Calculated properties

compound; space group; theory; energy of mixing from ZnO and MgO in the Fm-3m structure [meV/atom]
ordered Mg₀.₇₅Zn₀.₂₅O; Pm-3m; r2SCAN; -2.303